Calculated properties

r2SCAN shifted to the HSE06 gap predicts that Ag2F8Pd (P2_1/c, #14) has a calculated onset energy in excess of the band gap E_g of 0.13 eV, a direct absorption edge (α = 10 μm⁻¹) of 2.67 eV, an absorption coefficient at 589 nm from direct transitions of 0.00 per μm and a photovoltaic efficiency limit of a 0.5 μm film from direct optical transitions of 13.6 %.